ZrSnS₃Se (space group P3m1, #156), In_Sn, 1 in 4 by PET-OMat-S+D3(BJ) (machine-learned potential) -> substitution energy 0.51 eV